First-principles data

Task: estimate the PBEsol result for diffusion of nitrogen along the Σ3 (112)[1-10] symmetrical tilt grain boundary in body-centered cubic molybdenum (remark: the same calculation in r2SCAN missed its lab check).
Answer: migration barrier of the interstitial N (along [1-10]) 1.68 eV and migration barrier of the interstitial N (along [11-1]) 1.79 eV